{"compound": "cubic Cu3Pd intermetallic", "space_group": "Pm-3m", "system": "CTB on (111)", "method": "r2SCAN", "remark": "not checked against measurements", "fault energy per unit area [mJ/m²]": -15.3}